r2SCAN gives Au8Sn3 in C2/m a lightness in the CIE L*a*b* color space of 86, an a* value of 1, a colour coordinate b* of 3 and a C* value in CIELAB color space of 3.

r2SCAN predicts that Zr3Rh2PdZnAl2 in No. 38 has a lightness in the CIE L*a*b* color space of 81, an a* value of -3, a colour coordinate b* of 4 and a C* value in CIELAB color space of 5.